Simulation summary

## Au3Pb (Fm-3m)
r2SCAN results
lowest Γ-point phonon frequency excluding acoustic modes (imaginary reported as negative): 64.51 cm⁻¹

## Mo2SSe3, sheet, +2.25% biaxial strain in its plane
Stillinger-Weber (force field) results
lowest Γ-point phonon frequency excluding acoustic modes (imaginary reported as negative): 122.8 cm⁻¹

## hafnium silicon telluride, free-standing 2D crystal, isotropic in-plane strain of +2%
PBEsol results
lowest Γ-point phonon frequency excluding acoustic modes (imaginary reported as negative): 58.69 cm⁻¹

## trigonal BaSi2 (P-3m1)
r2SCAN results
lowest Γ-point phonon frequency excluding acoustic modes (imaginary reported as negative): 138.6 cm⁻¹